Task: estimate the r2SCAN+U result for MgMnFeO4 in Imma, #74.
Answer: E_form -2.18 eV per atom